Computed values

We ran r²SCAN+rVV10//rev-vdW-DF2 on surface-bound Si(CH<sub>3</sub>)<sub>3</sub>(N(C(CH<sub>3</sub>)(NCH<sub>3</sub>))(CH<sub>3</sub>)) on a (0001)-oriented cobalt substrate (remark: the same calculation in rev-vdW-DF2 missed its lab check on binding energies) and found that its G<sub>ads</sub> (harmonic), 10 Pa, 200 °C is -0.01 eV, its G<sub>ads</sub> (harmonic), 10 Pa, 300 °C is 0.34 eV and its G<sub>ads</sub> (harmonic), 10 Pa, 400 °C is 0.69 eV.

When adsorbed Si<sub>2</sub>H<sub>6</sub> on silicon-terminated MoSi<sub>2</sub>(10-11) (hexagonal polymorph) is calculated with rev-vdW-DF2 (remark: this method missed its lab check on binding energies), the G<sub>ads</sub> (harmonic), 10 Pa, 200 °C is 0.67 eV, the G<sub>ads</sub> (harmonic), 10 Pa, 300 °C is 0.88 eV and the G<sub>ads</sub> (harmonic), 10 Pa, 400 °C is 1.09 eV.

We ran rev-vdW-DF2 on PF<sub>3</sub> on Si-terminated Mo<sub>3</sub>Si(110) (remark: this method missed its lab check on binding energies) and found that its G<sub>ads</sub> (harmonic), 10 Pa, 200 °C is -0.16 eV, its G<sub>ads</sub> (harmonic), 10 Pa, 300 °C is 0.08 eV and its G<sub>ads</sub> (harmonic), 10 Pa, 400 °C is 0.33 eV.

When N<sub>2</sub>O adsorbed on the Ru (0001) facet is calculated with r²SCAN+rVV10//rev-vdW-DF2 (remark: the same calculation in rev-vdW-DF2 missed its lab check on binding energies; some starts fell apart, so it may be short-lived), the G<sub>ads</sub> (harmonic), 10 Pa, 200 °C is -0.29 eV, the G<sub>ads</sub> (harmonic), 10 Pa, 300 °C is -0.03 eV and the G<sub>ads</sub> (harmonic), 10 Pa, 400 °C is 0.22 eV.

When CH<sub>2</sub>NH(ads) on the mixed Sc–Si termination of ScSi(010) (unit cell edges c < a < b) is calculated with r²SCAN+rVV10//rev-vdW-DF2 (remark: the same calculation in rev-vdW-DF2 missed its lab check on binding energies), the G<sub>ads</sub> (harmonic), 10 Pa, 200 °C is -0.68 eV, the G<sub>ads</sub> (harmonic), 10 Pa, 300 °C is -0.43 eV and the G<sub>ads</sub> (harmonic), 10 Pa, 400 °C is -0.18 eV.

When CHCCCH adsorbed on the Mo (321) facet is calculated with optB88-vdW//rev-vdW-DF2 (remark: the same calculation in rev-vdW-DF2 missed its lab check on binding energies), the G<sub>ads</sub> (harmonic), 10 Pa, 200 °C is -4.05 eV, the G<sub>ads</sub> (harmonic), 10 Pa, 300 °C is -3.77 eV and the G<sub>ads</sub> (harmonic), 10 Pa, 400 °C is -3.48 eV.

We ran rev-vdW-DF2 on CH<sub>2</sub>CHCHO adsorbed on the Cu (111) facet (remark: this method missed its lab check on binding energies) and found that its G<sub>ads</sub> (harmonic), 10 Pa, 200 °C is 0.52 eV, its G<sub>ads</sub> (harmonic), 10 Pa, 300 °C is 0.79 eV and its G<sub>ads</sub> (harmonic), 10 Pa, 400 °C is 1.06 eV.

When Zn(C<sub>2</sub>H<sub>5</sub>)(acac) on Ni(111) (acac: acetylacetonate) is calculated with optB88-vdW//rev-vdW-DF2 (remark: the same calculation in rev-vdW-DF2 missed its lab check on binding energies; some starts fell apart, so it may be short-lived), the G<sub>ads</sub> (harmonic), 10 Pa, 200 °C is -0.52 eV, the G<sub>ads</sub> (harmonic), 10 Pa, 300 °C is -0.20 eV and the G<sub>ads</sub> (harmonic), 10 Pa, 400 °C is 0.11 eV.

When adsorbed CH<sub>4</sub> on β-phase Mo<sub>2</sub>N(001) with a mixed Mo–N termination is calculated with r²SCAN+rVV10//rev-vdW-DF2 (remark: the same calculation in rev-vdW-DF2 missed its lab check on binding energies), the G<sub>ads</sub> (harmonic), 10 Pa, 200 °C is 0.59 eV, the G<sub>ads</sub> (harmonic), 10 Pa, 300 °C is 0.77 eV and the G<sub>ads</sub> (harmonic), 10 Pa, 400 °C is 0.94 eV.

We ran rev-vdW-DF2 on HN(CH<sub>3</sub>)<sub>2</sub> adsorbate on PtSi(011) with Si termination, indexed with axes b < a < c (remark: this method missed its lab check on binding energies) and found that its G<sub>ads</sub> (harmonic), 10 Pa, 200 °C is -0.34 eV, its G<sub>ads</sub> (harmonic), 10 Pa, 300 °C is -0.08 eV and its G<sub>ads</sub> (harmonic), 10 Pa, 400 °C is 0.17 eV.

We ran optB88-vdW//rev-vdW-DF2 on IrO2 adsorbed on Ir(111) (remark: the same calculation in rev-vdW-DF2 missed its lab check on binding energies) and found that its G<sub>ads</sub> (harmonic), 10 Pa, 200 °C is -2.72 eV, its G<sub>ads</sub> (harmonic), 10 Pa, 300 °C is -2.44 eV and its G<sub>ads</sub> (harmonic), 10 Pa, 400 °C is -2.17 eV.

When SiBr<sub>3</sub>I on Si-terminated TaSi<sub>2</sub>(10-12) is calculated with rev-vdW-DF2 (remark: this method missed its lab check on binding energies), the G<sub>ads</sub> (harmonic), 10 Pa, 200 °C is 0.75 eV, the G<sub>ads</sub> (harmonic), 10 Pa, 300 °C is 1.01 eV and the G<sub>ads</sub> (harmonic), 10 Pa, 400 °C is 1.27 eV.

When HCN on Si-terminated NiSi<sub>2</sub>(111) is calculated with r²SCAN+rVV10//rev-vdW-DF2 (remark: the same calculation in rev-vdW-DF2 missed its lab check on binding energies), the G<sub>ads</sub> (harmonic), 10 Pa, 200 °C is 0.36 eV, the G<sub>ads</sub> (harmonic), 10 Pa, 300 °C is 0.61 eV and the G<sub>ads</sub> (harmonic), 10 Pa, 400 °C is 0.86 eV.

When I2 adsorbed on Si-terminated NbSi2(10-12) is calculated with RPBE//rev-vdW-DF2 (remark: the same calculation in rev-vdW-DF2 missed its lab check on binding energies; some starts fell apart, so it may be short-lived), the G<sub>ads</sub> (harmonic), 10 Pa, 200 °C is 0.86 eV, the G<sub>ads</sub> (harmonic), 10 Pa, 300 °C is 1.08 eV and the G<sub>ads</sub> (harmonic), 10 Pa, 400 °C is 1.31 eV.

When adsorbed AlH<sub>2</sub>(acac) on the mixed Al/Ni-terminated NiAl(110) surface (acac: acetylacetonate) is calculated with rev-vdW-DF2 (remark: this method missed its lab check on binding energies), the G<sub>ads</sub> (harmonic), 10 Pa, 200 °C is -0.56 eV, the G<sub>ads</sub> (harmonic), 10 Pa, 300 °C is -0.28 eV and the G<sub>ads</sub> (harmonic), 10 Pa, 400 °C is 0.00 eV.

When AlClI<sub>2</sub> on Al-terminated Al<sub>3</sub>Ta(110) is calculated with RPBE//rev-vdW-DF2 (remark: the same calculation in rev-vdW-DF2 missed its lab check on binding energies), the G<sub>ads</sub> (harmonic), 10 Pa, 200 °C is -0.17 eV, the G<sub>ads</sub> (harmonic), 10 Pa, 300 °C is 0.10 eV and the G<sub>ads</sub> (harmonic), 10 Pa, 400 °C is 0.37 eV.

When NHNH adsorbed on the W (110) facet is calculated with RPBE//rev-vdW-DF2 (remark: the same calculation in rev-vdW-DF2 missed its lab check on binding energies), the G<sub>ads</sub> (harmonic), 10 Pa, 200 °C is -1.63 eV, the G<sub>ads</sub> (harmonic), 10 Pa, 300 °C is -1.36 eV and the G<sub>ads</sub> (harmonic), 10 Pa, 400 °C is -1.10 eV.

We ran rev-vdW-DF2 on C2H2 adsorbed on Hf/N-terminated HfN(100) (remark: this method missed its lab check on binding energies; the program warned about an electronic state) and found that its G<sub>ads</sub> (harmonic), 10 Pa, 200 °C is -0.62 eV, its G<sub>ads</sub> (harmonic), 10 Pa, 300 °C is -0.37 eV and its G<sub>ads</sub> (harmonic), 10 Pa, 400 °C is -0.13 eV.

When the SiH<sub>3</sub>N(C(CH<sub>3</sub>)(NCH(CH<sub>3</sub>)<sub>2</sub>))(CH(CH<sub>3</sub>)<sub>2</sub>) adsorbate on the Ni/Si-terminated NiSi(111) slab is calculated with r²SCAN+rVV10//rev-vdW-DF2 (remark: the same calculation in rev-vdW-DF2 missed its lab check on binding energies), the G<sub>ads</sub> (harmonic), 10 Pa, 200 °C is 0.01 eV, the G<sub>ads</sub> (harmonic), 10 Pa, 300 °C is 0.33 eV and the G<sub>ads</sub> (harmonic), 10 Pa, 400 °C is 0.64 eV.

We ran rev-vdW-DF2 on adsorbed Al(CH<sub>3</sub>CH(CH<sub>2</sub>)CH<sub>3</sub>)F<sub>2</sub> on the mixed Al–Ir-terminated (110) facet of IrAl (remark: this method missed its lab check on binding energies) and found that its G<sub>ads</sub> (harmonic), 10 Pa, 200 °C is -0.77 eV, its G<sub>ads</sub> (harmonic), 10 Pa, 300 °C is -0.48 eV and its G<sub>ads</sub> (harmonic), 10 Pa, 400 °C is -0.19 eV.

When CpAl(N(CH<sub>3</sub>)<sub>2</sub>)2 on Al/Co-terminated CoAl(110) is calculated with optB88-vdW//rev-vdW-DF2 (remark: the same calculation in rev-vdW-DF2 missed its lab check on binding energies; the program warned about an electronic state), the G<sub>ads</sub> (harmonic), 10 Pa, 200 °C is -1.55 eV, the G<sub>ads</sub> (harmonic), 10 Pa, 300 °C is -1.20 eV and the G<sub>ads</sub> (harmonic), 10 Pa, 400 °C is -0.84 eV.

When H<sub>2</sub> on Si-terminated Mo<sub>5</sub>Si<sub>3</sub>(110) is calculated with optB88-vdW//rev-vdW-DF2 (remark: the same calculation in rev-vdW-DF2 missed its lab check on binding energies), the G<sub>ads</sub> (harmonic), 10 Pa, 200 °C is 0.61 eV, the G<sub>ads</sub> (harmonic), 10 Pa, 300 °C is 0.74 eV and the G<sub>ads</sub> (harmonic), 10 Pa, 400 °C is 0.87 eV.

When C<sub>2</sub>H<sub>4</sub> adsorbed on the Rh (111) facet is calculated with rev-vdW-DF2 (remark: this method missed its lab check on binding energies), the G<sub>ads</sub> (harmonic), 10 Pa, 200 °C is -0.09 eV, the G<sub>ads</sub> (harmonic), 10 Pa, 300 °C is 0.15 eV and the G<sub>ads</sub> (harmonic), 10 Pa, 400 °C is 0.38 eV.

We ran r²SCAN+rVV10//rev-vdW-DF2 on Al(acac)(CH3)2 adsorbed on Al-terminated θ-CuAl2(001) (acac: acetylacetonate) (remark: the same calculation in rev-vdW-DF2 missed its lab check on binding energies) and found that its G<sub>ads</sub> (harmonic), 10 Pa, 200 °C is -0.40 eV, its G<sub>ads</sub> (harmonic), 10 Pa, 300 °C is -0.06 eV and its G<sub>ads</sub> (harmonic), 10 Pa, 400 °C is 0.27 eV.